Simulation summary

r2SCAN gives Ba₄CaNb₃O₁₂ (barium calcium niobium oxide) in Im3̄m a colour CIELAB (L*) of 42, a colour CIELAB (a*) of -3, a colour CIELAB (b*) of -5 and a colour CIELAB (C*) of 6. r2SCAN+rVV10 predicts that C₁₀H₁₃NO in P2₁ has a mean Bader charge (C) of 0.16 e, a mean Bader charge (H) of 0.07 e, a mean Bader charge (O) of -1.26 e and a mean Bader charge (N) of -1.31 e. r2SCAN predicts that intermetallic Zr₄Ir₇Ga₆ in Im3̄m has an elastic constant (C11) of 339 GPa, an elastic constant (C12) of 138 GPa and an elastic constant (C44) of 100 GPa. r2SCAN predicts that fluorite-type lead fluoride has a bulk modulus of 77 GPa. As measured, it has a bulk modulus of 61.07 GPa (fluorite, 300 K, adiabatic, from single-crystal elastic constants, ultrasonic pulse). r2SCAN gives NdCuAl3 in I4mm a mean interband ε2 from 800 to 2500 nm of 34. r2SCAN gives Ag₃HgF₇ (silver mercury fluoride) in Cm a formation energy of -1.34 eV/atom. r2SCAN gives double perovskite Ba₂ZnOsO₆ a magnetisation of 0.18 T and a spin polarisation at Fermi level of 100 %. r2SCAN shifted to the HSE06 gap gives ZnInGaS₄ (zinc indium gallium sulfide) in I4̄ an onset of direct absorption at 1 per μm of 3.08 eV, a calculated onset above band gap of 0.02 eV, an onset of direct absorption at 10 per μm of 3.95 eV, a direct absorption at 589 nm of 0.00 per μm and an efficiency of an ideal solar cell 0.5 μm thick by direct absorption of 3.7 %.